Computed values

Crystal; Space group; System; Functional; Remark; Y 3d BE shift referenced to the yttrium-on-aluminum defect with charge 0 [eV]
α-Al2O3; R-3c; Y on Al's site next to Y on Al's site, charge 0, atom: Y with 9 O at 2.05 to 3.06 Å, part of the defect; PBEsol ΔSCF on r2SCAN geometries; such values missed their lab check, which had only other elements; 0.04